Calculated properties

## Sc2GeN in P6_3/mmc
r2SCAN+rVV10, at 300 K with vibrations results
vibrationally corrected r²SCAN volume at 300 K: 15.39 Å³/atom